Simulation summary

GaAs(100)-(2×2), ending in As dimers with one H each, etch step *AsH + HBr(g) → Br (on 2 Ga) + *AsH-H (HBr splitting its H-Br bond), 1.28 nm² supercell; rev-vdW-DF2//r²SCAN+rVV10 (remark: not checked against measurements); reactant adsorption energy before reaction (negative means binding) -0.32 eV; reaction energy relative to the separated reactants -0.86 eV
borophosphosilicate glass (Si28B6P4O75, B:P:Si = 3:2:14), one NO molecule; transition-state theory on r²SCAN on r²SCAN+rVV10 geometries (remark: not checked against measurements; the glass is a bond-switching model; the search can miss sites where the gas takes an electron or reacts; uncertain by an order of magnitude or more; a real film may be far more permeable); base-10 logarithm of the dilute-gas permeability P in mol/(m s Pa) at 25 °C, median across 5 cells -28.5; base-10 logarithm of the dilute-gas permeability P in mol/(m s Pa) at 200 °C, median across 5 cells -23.5; base-10 logarithm of the dilute-gas permeability P in mol/(m s Pa) at 400 °C, median across 5 cells -20.9; base-10 logarithm of the dilute-gas permeability P in mol/(m s Pa) at 900 °C, median across 5 cells -18.2
β-Ga2O3 (010) surface without adsorbates, surface Ga atom (bonded to 3 O, and to N of the adsorbate; 0.1 Å below the adsorbate-free surface's top heavy atom) beside the adsorbed product of the step SiMe3(NMe2) → SiMe3* + NMe2*, at a coverage of 0.73/nm²; HSE06 ΔSCF on r²SCAN+rVV10 geometries (remark: its lab check passed, but had no case like this; the surface is metastable, as it has a lower form; its calibration, in a metal, may not carry over; the product may have lower forms); Ga 2p3/2 core-electron binding energy (CEBE) from the adsorbate-free substrate's vacuum level on a scale anchored to one measured line 1122.92 eV
Au_6 cluster adsorbed on Cu(100), minimum-energy configuration found, non-reacted with the surface; r²SCAN+rVV10 (remark: this method missed its lab check; a larger cell may hold a lower, longer shape); energy gain per atom on clustering of isolated adatoms (positive if clustering is favorable) 0.14 eV; energy to remove one atom from the cluster as an isolated adatom 0.15 eV; formation energy per atom with respect to bulk metal -0.09 eV; binding energy per atom relative to free atoms (positive = bound) 3.91 eV; fragmentation energy, N → 4 + 2 atoms, both fragments adsorbed 0.23 eV; fragmentation energy, N → 3 + 3 atoms, both fragments adsorbed 0.08 eV
4H-SiC (P6_3mc, #186), vacancy–silicon complex (V_C–Si_C), 4H polytype, charge 0, on the C site with 4 Si at 1.89 Å and the C site with 4 Si at 1.88 to 1.90 Å, atom: Si with 3 C at 1.87 to 1.97 Å, 1.9 Å from the defect; HSE06 ΔSCF on r²SCAN geometries (remark: such values missed their lab check; the frozen core may make Si's shifts 10 to 20% too large); Si 2p binding energy shift with respect to the corresponding site in the pristine bulk -0.27 eV; Si 2p binding energy minus its site-averaged value in the defect-free lattice -0.25 eV
LaF3 in its bulk form (P-3c1), etch reaction LaF3(s) + 2 HNMe2(g) → LaF(NMe2)2(g) + 2 HF(g); RPBE//r²SCAN+rVV10 (remark: only r2SCAN+rVV10 has a lab check's verdict); energy change of the overall reaction per etched atom 5.51 eV
fluorinated bixbyite In2O3(111), with 3.4 F per nm², reaction InBr2* + F* + HBr(g) → InBr3* + HF(g) at a top In atom (originally bonded to 3 O and 3 F), 1.78 nm² cell; HSE06-D3(BJ)//r²SCAN+rVV10 (remark: not checked against measurements; a state may be metastable); ΔE of ligand uptake -0.68 eV
adatom of chlorine on the (100)-oriented rhodium surface, 1.7 chlorine atoms per square nanometre, energetically most favourable site; r²SCAN+rVV10 on rescaled rev-vdW-DF2 geometries (remark: the same calculation in rev-vdW-DF2 missed its lab check on pure metals); adsorption energy (Cl taken from gaseous HCl minus ½ H2, negative if exothermic) -1.74 eV
wurtzite AlN with Ca on 8.33% of the cation sites and Ti on 8.33% of the cation sites, stress-free, one quasi-random Al40Ca4Ti4N48 cell, uniform polarization reversal through the layered hexagonal structure; LDA (remark: not checked against measurements); ΔE_sw (switching barrier) 141.6 meV per formula unit; end-point energy difference of the switching path (final minus initial) at fixed dopant arrangement 14.3 meV per formula unit; P_s along c (ΔP/2) 127.4 μC/cm²
clean (0001) surface of the β polymorph of Si3N4, band of the C-H stretch of CH3 bonded to N (the highest in wavenumber of 3 such; one mode per cell) at the reacting site after the step Hf(NEtMe)4 → Hf(NEtMe)3* + NEtMe*, 1.5 nm² surface cell; r²SCAN+rVV10 (remark: not checked against measurements; the product may have lower forms); surface-normal component of the infrared intensity per cell 0.5 km/mol
amorphous In-Ga oxide (In:Ga = 1:1), In atom (neighbours O at 2.08, 2.09, 2.10, 2.12 and 2.22 Å; nearest metal Ga at 2.88 Å; 2.6 Å from the defect) at an O vacancy (charge +1; the missing O was bonded to 3 In and 1 Ga; nearest metals Ga at 1.8 Å, In at 2.3 Å, In at 2.6 Å, In at 2.7 Å and Ga at 3.6 Å); r²SCAN (remark: not checked against measurements; a learned potential made the glass; this method's Ga and In couplings were 30 to 70% too small in two measured radicals; the isotropic part lacks core polarization; this form is never the stable one in HSE06); isotropic hyperfine constant A_iso of ¹¹⁵In 66.9 MHz; principal ¹¹⁵In hyperfine coupling constant of least magnitude 63.8 MHz; principal value of A(¹¹⁵In) with the second-largest magnitude 65.1 MHz; ¹¹⁵In A-tensor principal value (largest by absolute value) 72.0 MHz
Rh3LuB2 (P6/mmm, #191); r²SCAN + spin-orbit coupling (remark: not checked against measurements); square of the intraband plasma energy along the a axis 7.83 eV²; squared Drude plasma frequency (ħω_p)² along c 57.6 eV²
Ta_4 cluster on monolayer MoS2, no reaction with the surface; rev-vdW-DF2 (remark: the same calculation in r2SCAN+rVV10 missed its lab check; rests on an intact structure that is metastable against reacting with the surface); energy of the heaped or upright form less the flat-lying form -1.47 eV
SiCl4 on the unpassivated (10-10) face of wurtzite ZnO, adsorbed without dissociation, 0.75/nm²; HSE06-D3//r²SCAN+rVV10 (remark: not checked against measurements; at best metastable, as a reacted form is lower in r2SCAN+rVV10); adsorption energy E_ads (negative = exothermic) -0.78 eV
bare non-crystalline InGaZnO4, C atom (in C2H5Zn; bonded to 3 H and C) of reacted ZnEt2 (split into C2H5Zn (on O) and C2H5 (on In)), at a coverage of 0.86/nm²; r²SCAN ΔSCF on r²SCAN+rVV10 geometries (remark: not checked against measurements; one small patch, and a learned potential made the glass; other products may be lower); core-level C 1s binding-energy shift (relative to C bonded to 3 H and C in gaseous ZnEt2) -0.75 eV; initial-state part of the C 1s shift (relative to C bonded to 3 H and C in gaseous ZnEt2) 0.41 eV; final-state (screening) part of the C 1s shift (relative to C bonded to 3 H and C in gaseous ZnEt2) -1.16 eV
gas-phase dissociative electron attachment e⁻ + HNEtMe → CH3NHCHCH3 + H⁻, parent molecule: ethylmethylamine; r²SCAN-D4//ωB97X-D3(BJ) (remark: not checked against measurements); thermodynamic threshold (T = 0 K) 2.93 eV
wurtzite GaN, oxygen in an interstitial position (O_i), charge -1, spin 1/2, about Cs symmetry, nucleus: Ga with 4 N at 1.94 to 2.01 Å and 1 O at 2.11 Å, 1.94 Å from the atom with the most spin, mean of 2 alike; HSE (remark: this charge is never the stable one; the isotropic part lacks core polarization); ⁶⁹Ga principal hyperfine coupling constant (smallest in magnitude) -53.1 MHz; intermediate-magnitude principal value of the ⁶⁹Ga hyperfine tensor -58.6 MHz; ⁶⁹Ga principal hyperfine coupling constant (largest in magnitude) -62.0 MHz
Si(001)-2×1 with adsorbed H on all spectator sites, band of the bend of H bonded to two Si (the lower in wavenumber of 2 such; one mode per cell) at the reacting site after the step Cl* + H* → HCl(g) (with both atoms from the first of two neighbouring top atoms that aren't dimerised (SiH-Cl and SiH-H); each site atom also has an outer H), 2.4 nm² surface cell; GGA-PBEsol (remark: not checked against measurements; the product may have lower forms); surface-normal component of the infrared intensity per cell 0.0 km/mol
gaseous c-Si6H12, name: cyclohexasilane; CCSD(T)//ωB97X-D3(BJ) (remark: not checked against measurements); vertical detachment energy (VDE) of the anion 1.14 eV
In3Pd5 (Pbam, #55), at the r2SCAN equilibrium geometry, lattice constants ordered c < a < b; r²SCAN; product of bulk resistivity and electron mean free path for current along a, with constant mean free path 17.1 ×10⁻¹⁶ Ω m²; resistivity–mean free path product for transport along b, constant-λ approximation 16.7 ×10⁻¹⁶ Ω m²; ρλ along the c axis at constant λ 14.0 ×10⁻¹⁶ Ω m²; ratio λ/⟨σ⟩ of mean free path to direction-averaged conductivity (constant λ) 15.8 ×10⁻¹⁶ Ω m²
clean (100)-oriented TiN surface, reaction [C4H9S]* + HfCl4 → Cl* + [C4H9S]HfCl3 at a full inhibitor layer of butanethiol (bound by BuSH → C4H9S* + ½ H2; 5.6 per nm²), less one molecule per cell,, surface cell area 1.78 nm²; r²SCAN+rVV10 (remark: not checked against measurements; from a constrained structure, not a true saddle; the constraint may raise the top; the products lie above the transition state; the reference layer relaxed to a lower form); TS energy relative to separated reactants 0.51 eV
adsorbate-free Ru(0001), Al atom (in C2H6Al; bonded to 2 C, and to 3 Ru of the surface) of the adsorbed product of the step AlMe3 → AlMe2* + Me*, at a coverage of 0.99/nm²; PBEsol ΔSCF on r²SCAN+rVV10 geometries (remark: its lab check passed, but had no case like this; its calibration, in a metal, may not carry over; the product may have lower forms); Al 2p3/2 core-electron binding energy (CEBE) from E_F on a scale anchored to one measured line 72.50 eV
amorphous Hf2Si2O5N2, reaction Si-N + H2O → Si-OH + H-N of one molecule with one Si-N bond, at one 1.78 Å bond picked for a low transition state and for a low product, with the attacked Si bonded to 3 O and 1 N, and the leaving N to 3 Si at angles of 116° and 120° to the bond; transition-state theory on r²SCAN+rVV10 (remark: not checked against measurements; a learned potential made the glass; rough, as the saddle's unstable mode wasn't resolved; no tunnelling or back reaction); decadic logarithm of the kinetic prefactor in s⁻¹ with the zero-point vibrational term at 25 °C 13.9; decadic logarithm of the kinetic prefactor in s⁻¹ with the zero-point vibrational term at 400 °C 13.3; decadic logarithm of the kinetic prefactor in s⁻¹ with the zero-point vibrational term at 900 °C 13.2
the gas-phase reaction PMe2(OMe) → PMe2 + OMe; a collision-limit estimate on ωB97M-V//PBE0-D3(BJ) (remark: not checked against measurements); log10 k_∞ (s⁻¹), upper bound, 200 °C -20.2; log10 k_∞ (s⁻¹), upper bound, 300 °C -13.5; log10 k_∞ (s⁻¹), upper bound, 400 °C -8.7